First-principles data

At the PBEsol level, monoclinic LuNbO4 (space group P2/c, No. 13) shows a highest phonon frequency at q = 0 for the cell used in the calculation of 794.1 cm^-1.
At the r²SCAN level, tetragonal CaMgSe2 (space group P4/mmm, No. 123) shows a highest phonon frequency at q = 0 for the cell used in the calculation of 245.1 cm^-1 and a mixing enthalpy with respect to Fm-3m MgSe and Fm-3m CaSe of 69.97 meV/atom.